Calculated properties

| Formula | Space group | System | Theory | Remark | Result |
|---|---|---|---|---|---|
| Si4GeC3 | #215 | - | PBEsol | - | energy of mixing from SiC and SiGe in the F-43m structure 396.8 meV/atom |
| NiAl | #12 | (100) slab, 16.0-Å-thick slab | vdW-DF-C09 | doubtful: it includes the strain energy of another functional's geometry | surface energy 2.45 J/m² |
| fluorite CaF2 | - | S-on-F substitution (S_F), 1/16 substitution | PBEsol | doubtful: the cells may differ in a second way, such as a distortion that only some of them made, so their differences needn't come from the stated change | substitution energy 7.35 eV |
| HfZrN2 | #123 | (110) slab, 11.4-Å-thick slab | PBE | - | density of states within about 0.2 eV of the Fermi level 0.326 states/eV per atom |
| In2GaN3 | #119 | (100) slab, 6.9-Å-thick slab | PET-MAD-S 1.6 (machine-learned potential) | - | surface energy 1.55 J/m² |
| Zn3SeTe2 | #156 | - | PBEsol+D3 | - | mean electron mass 0.09 electron masses |
| AgCuIn4 | I422 | (100) surface, 6.8 Å film | PBE | doubtful: it includes the strain energy of another functional's geometry | surface energy 0.53 J/m² |
| SnGeSeTe | #26 | two-dimensional structure, 1-layer | PBE0@PBE | doubtful | electron affinity 2.94 eV |
| CdHg2ZnS4 | #38 | neutral Li at an interstitial site (Li_i), vs. pure elements, 32 atoms/cell | PBEsol | - | defect formation energy -0.70 eV |
| Co2B | I4/mcm | (101) surface, 6.4 Å film | PBEsol | - | surface energy 3.14 J/m² |
| YScN2 | #123 | (110) slab, 7.1-Å-thick slab | PBE | - | electron affinity 2.97 eV |
| W2Si3C5 | #160 | B-on-Si substitution (B_Si) (site 2 of 3), 1/12 substitution | BLYP | - | density of states within about 0.4 eV of the Fermi level 0.268 states/eV per atom |
| AlBN2 | #156 | Fe-on-Al substitution (Fe_Al), 1-in-9 doping, with -1.6% equibiaxial strain parallel to (0001) | PBEsol | - | net spin moment of the cell 5.001 μB; largest spin moment on one atom 3.437 μB |
| 4H-Ge | - | (0001) slab, H-terminated 13.4 Å slab | rSCAN | - | electron affinity 3.92 eV |
| Cd | Fm-3m | - | r2SCAN | doubtful | density of states within about 0.4 eV of the Fermi level 0.365 states/eV per atom |
| In6AsSb5 | P-4m2 | - | PBE | - | lattice constant a 4.646 Å; lattice constant c 19.63 Å |
| CuPt-ordered In2AsSb | #160 | (11-20) slab, 8.9-Å-thick slab | PET-MAD-S 1.6 (machine-learned potential) | - | surface energy 0.48 J/m² |
| YScF6 | #225 | Ti-on-Y substitution (Ti_Y), 1/4 substitution | r2SCAN | - | lattice constant a 8.109 Å; mean distance from the doped site to its 6 nearest neighbours 1.996 Å; change in volume per atom -9.764 % |
| Ag3NbO4 | #15 | - | PBE | - | mean electron mass 1.85 electron masses |
| CaTi2O5 | Pmmn | (010) surface, 11.8 Å film | PBE | - | computed band gap 2.89 eV |
| ZrNbCN | #160 | (11-20) slab, 6.4-Å-thick slab | r2SCAN | doubtful | density of states within about 0.2 eV of the Fermi level 0.398 states/eV per atom |
| PtCuSn2 | Pnnm | (010) surface, 14.3 Å film | PBE | - | work function 4.33 eV |
| MgCd4ZnSeS5 | #6 | - | HSE06@PBE | - | computed band gap 2.43 eV |
| YTlGe | #63 | - | PBE | - | density of states within about 0.2 eV of the Fermi level 0.502 states/eV per atom |